DFT results

Mg<sub>2</sub>NbPd<sub>3</sub>Sb<sub>3</sub> [Cc, #9]; r2SCAN with spin–orbit coupling; valence-band Δ<sub>SO</sub> 0.12 eV; spin splitting of the valence band 0.00 meV; valence-band spin-splitting strength α<sub>v</sub> 0.08 eV Å; conduction-electron spin splitting 0.00 meV; coefficient α of the linear-in-k spin splitting in the conduction band 0.11 eV Å
Ge<sub>3</sub>Rh<sub>2</sub>RuSc<sub>3</sub> [Amm2, #38]; DFT-r2SCAN; mean Bader charge on scandium atoms 1.60 e; mean Bader charge on ruthenium atoms -0.78 e; mean Bader charge on rhodium atoms -0.89 e; mean Bader charge on germanium atoms -0.75 e
CsO<sub>5</sub>PaSr<sub>2</sub> [Immm, #71]; DFT-r2SCAN; mean Bader basin volume V<sub>Bader</sub> of Cs 33.8 Å3; mean Bader basin volume V<sub>Bader</sub> of Sr 18.1 Å3; mean Bader basin volume V<sub>Bader</sub> of Pa 15.4 Å3; mean Bader basin volume V<sub>Bader</sub> of O 16.8 Å3
AgGaHg<sub>2</sub>Se<sub>4</sub> [I-42m, #121]; r2SCAN+rVV10; electron occupation of the 4p subshell per gallium atom 1.7; electron occupation of the 4p subshell per selenium atom 4.8; selenium 4p band centre (filled states only, Fermi level at zero) -2.79 eV